Relaxed structures from a DFT study of an ordered monolayer of the sulfonic acid C4H10O3S (R-SO3H → RSO3* + H*, R = butyl, H* on a surface anion) on bare wurtzite ZnO(10-10)

They can include metastable forms, forms that only their symmetry keeps from distorting, and reference structures, such as a clean host or a free molecule. Many lattices were held, and may come from another functional. Learned potentials proposed many of the starting structures, and made any amorphous part.

A slab (8 C, 20 H, 30 O, 2 S and 24 Zn atoms), relaxed in rev-vdW-DF2 with the first 24 atoms held:
84
Lattice="9.677 0 0 0 5.1962 0 0 0 36" pbc="T T F"
O 1.611 1.972 1
O 4.837 1.972 1
O 8.062 1.972 1
Zn 1.607 0.163 1.344
Zn 4.833 0.163 1.344
Zn 8.059 0.163 1.344
Zn 3.224 2.578 1.815
Zn 6.45 2.578 1.815
Zn 9.676 2.578 1.815
O 3.22 4.541 1.964
O 6.446 4.541 1.964
O 9.671 4.541 1.964
O 0.003 1.941 3.765
O 3.228 1.941 3.765
O 6.454 1.941 3.765
Zn -0.001 5.179 3.878
Zn 3.225 5.179 3.878
Zn 6.45 5.179 3.878
Zn 1.616 2.556 4.675
Zn 4.841 2.556 4.675
Zn 8.067 2.556 4.675
O 1.612 4.53 4.758
O 4.838 4.53 4.758
O 8.064 4.53 4.758
O 1.631 1.945 6.591
O 4.83 1.94 6.611
O 8.072 1.962 6.603
Zn 1.639 5.163 6.641
Zn 8.045 5.178 6.633
Zn 4.831 5.147 6.661
Zn 3.22 2.524 7.638
Zn 0.028 2.558 7.561
Zn 6.445 2.552 7.577
O 3.217 4.516 7.611
O 6.464 4.539 7.604
O 9.671 4.544 7.557
Zn 0.006 0.017 9.379
O 3.203 1.889 9.527
O 6.481 1.927 9.487
O 0.072 1.974 9.469
Zn 3.318 5.107 9.522
Zn 6.353 5.147 9.506
O 1.564 4.457 10.331
Zn 8.098 2.523 10.363
O 4.855 4.467 10.428
O 8.08 4.53 10.383
Zn 4.852 2.548 10.467
Zn 1.682 2.453 10.661
H 1.518 4.849 11.239
H 8.144 4.746 11.364
O 0.85 1.1 12.112
O 8.406 2.306 12.347
O 4.739 1.951 12.376
O 2.636 3.218 12.414
S 9.258 1.21 12.897
H 4.993 4.686 12.888
O 8.551 5.127 12.96
S 3.775 2.721 13.244
C 4.615 4.189 13.797
H 3.822 4.83 14.216
O 3.366 1.952 14.405
H 0.694 2.56 14.431
H 6.542 3.372 14.357
C 0.045 1.676 14.549
H 1.621 0.21 14.617
H 6.675 0.617 14.753
C 5.693 3.892 14.835
H 8.786 1.963 15.057
C 0.767 0.52 15.241
H 0.081 4.857 15.321
C 6.18 5.179 15.508
H 5.279 3.213 15.602
H 5.308 0.558 15.867
H 7.976 4.268 16.354
H 1.958 1.781 16.515
C 1.276 0.922 16.625
H 2.854 4.615 16.698
C 7.122 4.887 16.675
H 7.524 0.616 17.119
H 0.428 1.255 17.252
C 2.006 4.963 17.311
H 1.335 4.103 17.468
H 6.598 4.335 17.474
H 2.401 0.069 18.293

A slab (8 C, 20 H, 30 O, 2 S and 24 Zn atoms), relaxed in rev-vdW-DF2 with the first 24 atoms held:
84
Lattice="-6.4513 5.1962 0 -3.2257 -5.1962 0 0 0 36" pbc="T T F"
O -4.84 -3.225 1
O -8.066 1.972 1
O -4.84 1.972 1
Zn -8.07 0.163 1.344
Zn -4.844 0.163 1.344
Zn -1.618 0.163 1.344
Zn -3.227 -2.618 1.815
Zn -6.453 2.578 1.815
Zn -3.227 2.578 1.815
O -6.457 -0.655 1.964
O -3.231 -0.655 1.964
O -6.457 4.541 1.964
O -3.223 -3.256 3.765
O -6.449 1.941 3.765
O -3.223 1.941 3.765
Zn -6.452 -0.017 3.878
Zn -3.227 -0.017 3.878
Zn -6.452 5.179 3.878
Zn -4.836 -2.64 4.675
Zn -8.061 2.556 4.675
Zn -4.836 2.556 4.675
O -8.065 -0.666 4.758
O -4.839 -0.666 4.758
O -1.613 -0.666 4.758
O -4.827 -3.233 6.61
Zn -8.055 -0.029 6.64
Zn -1.626 -0.019 6.641
O -8.081 1.949 6.592
O -4.839 1.935 6.594
Zn -4.827 -0.053 6.664
Zn -3.213 -2.646 7.623
O -6.461 -0.66 7.605
O -3.205 -0.657 7.633
Zn -6.463 2.54 7.559
Zn -3.231 2.547 7.579
O -6.455 4.534 7.574
O -6.499 1.972 9.448
Zn -6.467 5.162 9.416
O -3.224 -3.273 9.533
Zn -3.274 -0.069 9.546
Zn -6.38 -0.012 9.493
O -3.228 1.915 9.475
Zn -4.883 -2.548 10.426
O -8.07 -0.732 10.358
O -1.582 -0.749 10.44
O -4.851 -0.642 10.449
Zn -4.855 2.431 10.43
Zn -8.074 2.422 10.642
H -8.113 -0.393 11.286
H -1.442 -0.382 11.348
O -7.049 1.226 12.054
O -5.096 -3.35 12.338
O -2.83 -2.467 12.434
O -4.892 2.299 12.411
O -3.239 -4.92 12.468
H -5.025 -0.449 12.694
S -3.707 -3.584 12.858
S -6.035 1.59 13.09
C -5.386 0.017 13.628
H -7.422 -0.7 13.891
H -6.184 -1.892 14.179
O -6.56 2.328 14.22
H -4.516 0.262 14.263
C -6.431 -0.832 14.361
C -3.759 -3.56 14.64
H -0.969 -0.473 14.763
H -2.695 -3.615 14.932
H -4.151 -2.572 14.935
H -2.4 0.572 14.851
C -1.353 0.471 15.188
C -6.524 -0.57 15.866
H -6.843 0.472 16.042
H -5.257 3.69 16.097
H -5.515 -0.657 16.315
H -3.901 2.609 16.441
C -7.48 -1.547 16.551
C -1.306 0.402 16.717
H -1.604 -1.751 16.839
H -3.109 -0.805 16.946
H -3.477 -4.827 17.047
H -1.74 1.323 17.149
C -2.047 -0.827 17.244
H -7.573 -1.337 17.628
H -2.01 -0.883 18.343

A slab (8 C, 20 H, 30 O, 2 S and 24 Zn atoms), relaxed in rev-vdW-DF2 with the first 24 atoms held:
84
Lattice="-6.4513 5.1962 0 -3.2257 -5.1962 0 0 0 36" pbc="T T F"
O -4.84 -3.225 1
O -8.066 1.972 1
O -4.84 1.972 1
Zn -8.07 0.163 1.344
Zn -4.844 0.163 1.344
Zn -1.618 0.163 1.344
Zn -3.227 -2.618 1.815
Zn -6.453 2.578 1.815
Zn -3.227 2.578 1.815
O -6.457 -0.655 1.964
O -3.231 -0.655 1.964
O -6.457 4.541 1.964
O -3.223 -3.256 3.765
O -6.449 1.941 3.765
O -3.223 1.941 3.765
Zn -6.452 -0.017 3.878
Zn -3.227 -0.017 3.878
Zn -6.452 5.179 3.878
Zn -4.836 -2.64 4.675
Zn -8.061 2.556 4.675
Zn -4.836 2.556 4.675
O -8.065 -0.666 4.758
O -4.839 -0.666 4.758
O -1.613 -0.666 4.758
O -4.844 -3.25 6.586
Zn -8.066 -0.037 6.647
Zn -4.841 -0.028 6.645
Zn -1.601 -0.033 6.646
O -8.062 1.946 6.608
O -4.851 1.956 6.6
Zn -3.239 -2.64 7.567
O -3.216 -0.66 7.571
O -6.457 -0.634 7.614
Zn -6.454 2.518 7.616
Zn -3.228 2.567 7.567
O -6.447 4.513 7.615
O -3.242 1.929 9.429
O -3.25 -3.252 9.459
Zn -6.36 -0.076 9.528
Zn -9.644 -0.004 9.452
Zn -3.317 -0.045 9.452
O -6.456 1.939 9.558
O -8.066 -0.709 10.431
O -4.81 -0.714 10.444
O -1.599 -0.682 10.372
Zn -4.861 -2.622 10.485
Zn -8.093 2.505 10.47
Zn -4.806 2.452 10.511
H -1.696 -0.217 11.246
H -7.889 -0.343 11.363
O -2.066 1.339 12.048
O -2.35 -2.944 12.277
O -4.279 2.354 12.41
H -4.389 -0.307 12.623
O -7.189 0.448 12.606
S -3.161 1.606 13.078
S -7.947 1.514 13.303
C -3.797 -0.004 13.504
H -2.918 -0.666 13.588
H -3.319 -5.103 13.725
O -7.135 2.432 14.076
O -5.889 -2.907 14.246
C -9.141 0.725 14.374
H -5.386 -0.751 14.697
H -3.313 -3.656 14.778
C -4.615 0.026 14.8
H -5.153 0.986 14.89
H -7.918 -0.941 14.994
C -8.455 -0.097 15.463
H -3.169 -1.159 15.879
H -7.029 4.008 15.944
H -7.702 0.525 15.978
C -3.782 -0.254 16.053
H -3.071 0.573 16.227
C -6.243 4.565 16.479
H -0.286 0.218 16.986
H -5.091 2.798 17.008
H -5.333 -1.333 17.135
C -4.662 -0.471 17.283
H -5.293 0.411 17.483
C -5.579 3.651 17.508
H -8.032 -1.01 18.083
H -4.058 -0.66 18.184
H -6.315 3.25 18.223

A slab (4 C, 10 H, 19 O, 1 S and 16 Zn atoms), relaxed in rev-vdW-DF2 with the first 16 atoms held:
50
Lattice="-3.2257 5.1962 0 -3.2257 -5.1962 0 0 0 36" pbc="T T F"
O -4.84 1.972 1
O -1.615 1.972 1
Zn -4.844 0.163 1.344
Zn -1.618 0.163 1.344
Zn -3.227 -2.618 1.815
Zn -3.227 2.578 1.815
O -3.231 -0.655 1.964
O -3.231 4.541 1.964
O -3.223 -3.255 3.765
O -3.223 1.941 3.765
Zn -3.227 -0.017 3.878
Zn -3.227 5.179 3.878
Zn -4.836 2.556 4.675
Zn -1.61 2.556 4.675
O -4.839 -0.666 4.758
O -1.613 -0.666 4.758
Zn -4.833 -0.042 6.649
Zn -1.617 -0.029 6.65
O -4.848 1.943 6.597
O -1.604 1.953 6.599
Zn -3.228 2.567 7.547
Zn -3.223 -2.667 7.608
O -3.218 -0.678 7.598
O -3.231 4.558 7.613
O -3.224 1.937 9.419
O -3.219 -3.259 9.542
Zn -6.358 -0.053 9.512
Zn -3.309 -0.042 9.473
O -1.618 -0.693 10.397
Zn -1.64 2.615 10.441
O -4.821 -0.672 10.484
Zn -4.804 2.469 10.458
H -1.652 -0.26 11.284
O -2.035 1.476 12.091
O -4.347 2.305 12.378
H -4.107 -0.398 12.735
S -3.157 1.713 13.083
C -3.621 0.065 13.614
H -6.369 0.109 13.74
H -2.66 -0.44 13.814
O -2.759 2.508 14.217
H -2.675 -3.51 14.39
C -5.932 0.608 14.626
C -4.517 0.07 14.851
H -4.585 -0.98 15.18
H -4.02 0.633 15.66
H -1.361 0.826 15.715
C -0.369 0.37 15.847
H -0.497 -0.709 16.031
H -3.146 -4.382 16.751

A slab (4 C, 10 H, 19 O, 1 S and 16 Zn atoms), relaxed in rev-vdW-DF2 with the first 16 atoms held:
50
Lattice="6.4513 0 0 0 5.1962 0 0 0 36" pbc="T T F"
O 1.611 1.972 1
O 4.837 1.972 1
Zn 1.607 0.163 1.344
Zn 4.833 0.163 1.344
Zn 3.224 2.578 1.815
Zn 6.45 2.578 1.815
O 3.22 4.541 1.964
O 6.446 4.541 1.964
O 0.003 1.941 3.765
O 3.228 1.941 3.765
Zn 3.225 5.179 3.878
Zn 6.45 5.179 3.878
Zn 1.616 2.556 4.675
Zn 4.841 2.556 4.675
O 1.612 4.53 4.758
O 4.838 4.53 4.758
O 1.59 1.948 6.591
O 4.854 1.938 6.594
Zn 4.864 5.147 6.658
Zn 1.606 5.162 6.653
Zn 3.223 2.544 7.532
Zn 6.446 2.55 7.602
O 0.02 4.54 7.646
O 3.225 4.53 7.577
O 3.196 1.914 9.413
O 6.431 1.934 9.523
Zn 3.339 5.138 9.463
Zn 6.374 5.148 9.559
Zn 1.615 2.518 10.377
Zn 4.782 2.588 10.431
O 1.645 4.529 10.441
O 4.834 4.484 10.442
H 1.809 4.754 11.397
O 4.321 1.781 12.235
O 1.894 2.257 12.358
O 2.719 0.038 12.95
S 3.039 1.465 12.913
H 4.8 4.915 14.302
H 5.427 2.186 14.453
H 3.128 3.152 14.509
C 3.282 2.065 14.586
H 0.665 0.278 14.904
C 4.677 1.723 15.118
H 2.473 1.623 15.189
C 4.976 0.228 15.264
C 6.419 5.17 15.701
H 0.148 4.102 15.899
H 4.269 4.981 15.991
H 4.777 2.215 16.103
H 0.218 0.534 16.618

A slab (4 C, 10 H, 19 O, 1 S and 16 Zn atoms), relaxed in rev-vdW-DF2 with the first 16 atoms held:
50
Lattice="-3.2257 5.1962 0 -3.2257 -5.1962 0 0 0 36" pbc="T T F"
O -4.84 1.972 1
O -1.615 1.972 1
Zn -4.844 0.163 1.344
Zn -1.618 0.163 1.344
Zn -3.227 -2.618 1.815
Zn -3.227 2.578 1.815
O -3.231 -0.655 1.964
O -3.231 4.541 1.964
O -3.223 -3.255 3.765
O -3.223 1.941 3.765
Zn -3.227 -0.017 3.878
Zn -3.227 5.179 3.878
Zn -4.836 2.556 4.675
Zn -1.61 2.556 4.675
O -4.839 -0.666 4.758
O -1.613 -0.666 4.758
O -1.617 1.938 6.592
O -4.826 1.954 6.598
Zn -4.844 -0.028 6.651
Zn -1.609 -0.047 6.653
Zn -3.227 -2.633 7.546
O -3.236 -0.643 7.616
Zn -3.216 2.532 7.599
O -3.217 4.52 7.606
O -3.219 -3.265 9.417
Zn -3.142 -0.058 9.515
Zn -0.09 -0.047 9.488
O -3.199 1.932 9.527
Zn -1.617 -2.593 10.405
O -4.849 -0.691 10.434
O -1.608 -0.686 10.474
Zn -1.569 2.468 10.462
H -4.9 -0.253 11.318
O -5.199 1.555 12.119
O -4.373 -3.084 12.36
H -2.255 -1.064 12.889
S -3.075 -3.268 13.093
C -2.664 -1.639 13.741
H -3.119 3.426 13.756
H -3.638 -1.206 14.027
O -3.177 -4.227 14.165
H -3.662 1.844 14.328
C -3.558 2.902 14.623
C -1.706 -1.696 14.928
H -1.577 -0.654 15.271
H -1.665 2.494 15.637
H -2.185 -2.255 15.751
C -2.62 3.008 15.825
H -5.635 -1.133 16.066
H -3.071 2.544 16.718

A slab (8 C, 20 H, 46 O, 2 S and 40 Zn atoms), relaxed in rev-vdW-DF2 with the first 40 atoms held:
116
Lattice="-12.9026 5.1962 0 -3.2257 -5.1962 0 0 0 36" pbc="T T F"
O -8.066 -3.225 1
O -4.84 -3.225 1
O -14.517 1.971 1
O -11.291 1.972 1
O -8.066 1.972 1
Zn -14.521 0.163 1.344
Zn -11.295 0.163 1.344
Zn -8.07 0.163 1.344
Zn -4.844 0.163 1.344
Zn -1.618 0.163 1.344
Zn -6.453 -2.618 1.815
Zn -3.227 -2.618 1.815
Zn -12.904 2.578 1.815
Zn -9.678 2.578 1.815
Zn -6.453 2.578 1.815
O -12.908 -0.656 1.964
O -9.682 -0.656 1.964
O -6.457 -0.656 1.964
O -3.231 -0.656 1.964
O -12.908 4.541 1.964
O -6.449 -3.256 3.765
O -3.223 -3.256 3.765
O -12.9 1.941 3.765
O -9.674 1.941 3.765
O -6.449 1.941 3.765
Zn -12.903 -0.017 3.878
Zn -9.678 -0.017 3.878
Zn -6.452 -0.017 3.878
Zn -3.227 -0.017 3.878
Zn -12.903 5.179 3.878
Zn -8.061 -2.64 4.675
Zn -4.836 -2.64 4.675
Zn -14.513 2.556 4.675
Zn -11.287 2.556 4.675
Zn -8.061 2.556 4.675
O -11.29 -0.666 4.758
O -8.065 -0.666 4.758
O -4.839 -0.666 4.758
O -1.613 -0.666 4.758
O -11.29 4.53 4.758
O -4.841 -3.241 6.611
Zn -14.502 -0.032 6.65
Zn -8.056 -0.016 6.645
O -14.508 1.949 6.586
O -11.263 1.936 6.589
O -4.846 1.929 6.586
O -8.071 1.964 6.603
Zn -4.829 -0.059 6.667
Zn -11.288 -0.046 6.651
Zn -1.621 -0.035 6.661
Zn -3.206 -2.623 7.549
Zn -12.88 2.561 7.531
Zn -6.448 2.586 7.542
Zn -6.48 -2.668 7.571
O -12.901 -0.679 7.601
O -6.464 -0.678 7.601
O -9.659 -0.623 7.623
O -3.218 -0.641 7.649
Zn -9.679 2.531 7.62
O -12.889 4.546 7.592
O -12.877 1.927 9.4
O -6.453 1.978 9.421
O -6.485 -3.257 9.516
O -3.22 -3.292 9.465
Zn -12.803 -0.051 9.48
Zn -0.085 -0.073 9.488
Zn -9.748 -0.039 9.525
Zn -6.368 0.012 9.462
Zn -3.189 -0.066 9.638
O -9.69 1.951 9.561
Zn -4.832 -2.474 10.142
Zn -14.495 2.596 10.344
O -8.036 -0.663 10.432
Zn -8.047 2.635 10.441
O -11.271 4.497 10.395
Zn -8.099 -2.702 10.469
O -11.285 -0.651 10.497
O -1.583 -0.699 10.491
O -4.856 -0.632 10.454
Zn -11.336 2.469 10.493
H -14.451 -0.252 11.276
H -7.967 -0.232 11.318
O -14.162 1.474 12.026
O -7.62 1.582 12.133
O -8.452 -3.035 12.379
O -11.875 2.323 12.41
H -3.593 -1.194 12.768
H -1.036 -1.019 12.766
H -3.374 -2.957 12.869
H -10.529 -1.028 12.906
S -13.179 1.971 13.065
S -6.522 1.953 13.115
C -3.516 -2.041 13.474
H -5.682 -2.301 13.611
C -13.855 3.525 13.656
H -9.725 3.483 13.66
C -10.169 -1.619 13.768
H -9.203 -1.205 14.105
O -13.037 1.041 14.157
O -6.415 0.992 14.18
H -9.217 1.887 14.234
C -4.813 -2.163 14.273
H -13.07 3.92 14.322
C -2.295 -1.835 14.38
C -9.325 2.943 14.537
C -11.186 -1.671 14.907
H -5.001 -1.256 14.868
H -4.776 -3.025 14.961
H -2.452 -0.912 14.967
H -2.216 -2.657 15.113
H -11.321 -0.63 15.248
H -11.265 2.552 15.46
C -10.311 3.045 15.699
H -7.526 2.96 15.749
H -10.51 4.099 15.95
H -9.908 2.552 16.6

A slab (8 C, 20 H, 46 O, 2 S and 40 Zn atoms), relaxed in rev-vdW-DF2 with the first 40 atoms held:
116
Lattice="-12.9026 5.1962 0 -3.2257 -5.1962 0 0 0 36" pbc="T T F"
O -8.066 -3.225 1
O -4.84 -3.225 1
O -14.517 1.971 1
O -11.291 1.972 1
O -8.066 1.972 1
Zn -14.521 0.163 1.344
Zn -11.295 0.163 1.344
Zn -8.07 0.163 1.344
Zn -4.844 0.163 1.344
Zn -1.618 0.163 1.344
Zn -6.453 -2.618 1.815
Zn -3.227 -2.618 1.815
Zn -12.904 2.578 1.815
Zn -9.678 2.578 1.815
Zn -6.453 2.578 1.815
O -12.908 -0.656 1.964
O -9.682 -0.656 1.964
O -6.457 -0.656 1.964
O -3.231 -0.656 1.964
O -12.908 4.541 1.964
O -6.449 -3.256 3.765
O -3.223 -3.256 3.765
O -12.9 1.941 3.765
O -9.674 1.941 3.765
O -6.449 1.941 3.765
Zn -12.903 -0.017 3.878
Zn -9.678 -0.017 3.878
Zn -6.452 -0.017 3.878
Zn -3.227 -0.017 3.878
Zn -12.903 5.179 3.878
Zn -8.061 -2.64 4.675
Zn -4.836 -2.64 4.675
Zn -14.513 2.556 4.675
Zn -11.287 2.556 4.675
Zn -8.061 2.556 4.675
O -11.29 -0.666 4.758
O -8.065 -0.666 4.758
O -4.839 -0.666 4.758
O -1.613 -0.666 4.758
O -11.29 4.53 4.758
O -8.062 -3.239 6.619
O -4.835 -3.239 6.594
Zn -14.521 -0.04 6.649
Zn -11.282 -0.019 6.646
Zn -1.601 -0.025 6.647
O -14.503 1.942 6.59
O -8.063 1.931 6.583
O -11.297 1.962 6.597
Zn -8.058 -0.057 6.661
Zn -4.845 -0.033 6.66
Zn -3.21 -2.63 7.547
Zn -9.669 2.586 7.53
Zn -6.434 -2.619 7.571
O -9.687 -0.681 7.591
O -12.894 -0.624 7.608
O -6.448 -0.636 7.638
O -3.208 -0.645 7.596
Zn -12.907 2.535 7.602
Zn -6.476 2.527 7.584
O -12.908 4.523 7.606
O -3.2 -3.268 9.424
O -9.666 1.97 9.402
O -6.437 -3.267 9.499
Zn -12.988 -0.053 9.515
Zn -9.591 0.003 9.452
Zn -3.308 -0.043 9.483
O -12.922 1.941 9.531
O -6.485 1.959 9.538
Zn -12.803 5.146 9.487
Zn -6.436 -0.049 9.613
Zn -8.057 -2.462 10.199
Zn -4.8 -2.583 10.383
O -11.265 -0.665 10.378
O -4.824 -0.683 10.435
O -1.601 -0.68 10.424
Zn -11.272 2.611 10.402
O -8.081 -0.609 10.473
Zn -14.542 2.479 10.479
Zn -8.114 2.505 10.481
O -11.292 4.517 10.488
H -1.563 -0.264 11.316
H -11.204 -0.244 11.271
O -10.858 1.452 12.038
O -4.419 -3.568 12.145
H -5.144 1.412 12.315
O -2.032 -2.971 12.421
H -4.114 -0.798 12.427
O -8.666 2.526 12.397
S -3.283 -3.405 13.127
H -6.894 -3.111 13.081
S -9.856 1.912 13.081
H -10.846 4.048 13.166
C -4.669 1.668 13.284
H -2.68 -0.328 13.373
C -3.724 -0.678 13.453
H -8.505 -2.748 13.763
O -3.114 -4.585 13.942
C -10.744 3.238 13.908
O -9.505 0.87 14.01
C -4.579 0.397 14.137
H -11.742 2.797 14.067
C -3.742 -2.022 14.18
H -5.598 0.004 14.302
H -12.282 0.178 14.372
H -4.749 -2.29 14.544
H -11.287 -1.257 14.601
H -3.044 -2.064 15.031
C -12.084 -0.657 15.07
H -4.168 0.642 15.133
C -10.131 3.711 15.22
H -10.907 4.322 15.715
H -9.948 2.841 15.875
H -10.669 0.456 16.295
C -11.6 -0.115 16.413
H -12.357 0.545 16.871
H -11.407 -0.937 17.122

A slab (8 C, 20 H, 46 O, 2 S and 40 Zn atoms), relaxed in rev-vdW-DF2 with the first 40 atoms held:
116
Lattice="3.2257 10.3924 0 -6.4513 5.1962 0 0 0 36" pbc="T T F"
O -1.615 1.972 1
O -4.84 7.168 1
O -1.615 7.168 1
O 1.611 7.168 1
O -1.615 12.364 1
Zn -4.844 5.359 1.344
Zn -1.618 5.359 1.344
Zn 1.607 5.359 1.344
Zn -1.618 10.555 1.344
Zn 1.607 10.555 1.344
Zn -0.001 2.578 1.815
Zn -3.227 7.774 1.815
Zn -0.001 7.774 1.815
Zn -3.227 12.97 1.815
Zn -0.001 12.97 1.815
O -3.231 4.541 1.964
O -0.005 4.541 1.964
O -3.231 9.737 1.964
O -0.005 9.737 1.964
O -3.231 14.933 1.964
O 0.003 1.941 3.765
O -3.223 7.137 3.765
O 0.003 7.137 3.765
O -3.223 12.333 3.765
O 0.003 12.333 3.765
Zn -3.227 5.179 3.878
Zn -0.001 5.179 3.878
Zn -3.227 10.376 3.878
Zn -0.001 10.376 3.878
Zn -3.227 15.572 3.878
Zn -1.61 2.556 4.675
Zn -4.836 7.752 4.675
Zn -1.61 7.752 4.675
Zn 1.616 7.752 4.675
Zn -1.61 12.948 4.675
O -4.839 4.53 4.758
O -1.613 4.53 4.758
O -4.839 9.726 4.758
O -1.613 9.726 4.758
O 1.612 9.726 4.758
O -1.615 1.961 6.619
O -4.836 7.137 6.589
O -1.589 7.131 6.599
O 1.602 7.152 6.599
Zn -4.839 10.37 6.638
Zn -1.613 10.366 6.639
O -1.633 12.345 6.592
Zn -4.848 5.149 6.664
Zn -1.601 5.142 6.656
Zn 1.607 10.363 6.659
Zn 0.025 2.529 7.586
O -3.219 4.537 7.59
O 0.026 4.527 7.612
Zn -3.214 7.714 7.556
Zn 0.002 7.754 7.602
O -3.226 9.708 7.575
O -0.022 9.74 7.61
Zn -0.031 12.949 7.566
Zn -3.241 13.003 7.561
O -3.24 14.979 7.631
Zn -3.223 10.394 9.391
O -3.249 12.333 9.424
O 0.035 1.95 9.536
Zn -3.246 5.138 9.52
Zn -0.073 5.185 9.481
O -3.226 7.154 9.457
O 0.006 7.162 9.531
Zn 0.093 10.331 9.505
O -0.046 12.307 9.493
Zn -3.239 15.513 9.624
Zn -1.637 2.703 10.16
O -4.823 4.532 10.429
O -1.615 4.562 10.423
O -4.831 9.721 10.411
O -1.64 9.683 10.416
Zn -1.66 13.028 10.42
Zn -1.629 7.641 10.486
Zn -4.804 7.67 10.499
Zn 1.634 7.846 10.464
O 1.595 9.741 10.492
H -4.799 10.176 11.288
H -1.675 10.151 11.286
O -2.028 11.85 12.103
H -3.842 4.986 12.244
O 1.96 6.718 12.162
H -2.874 2.814 12.384
O -1.917 7.254 12.397
O -4.362 7.593 12.432
H -0.399 2.442 12.89
H -1.378 4.774 12.949
S -3.234 12.162 12.968
C -3.454 5.26 13.242
S -3.18 7.022 13.182
C -2.457 2.96 13.402
H 1.828 11.435 13.359
C -1.202 2.107 13.569
C -2.205 4.458 13.605
O -3.174 13.477 13.557
H -3.494 9.941 13.654
H -4.278 5.13 13.963
H -0.028 13.007 14.082
C -3.259 10.866 14.201
H -1.106 10.688 14.288
O -3.089 7.56 14.517
H -0.795 2.185 14.591
H -1.905 4.654 14.649
H -4.121 11.113 14.843
C -1.958 10.729 14.991
H -2 9.736 15.47
H -1.719 12.806 15.58
C -1.726 11.809 16.049
H 0.443 11.583 16.13
C -0.422 11.577 16.813
H -2.578 11.81 16.754
H -0.431 10.601 17.324
H -0.257 12.355 17.573
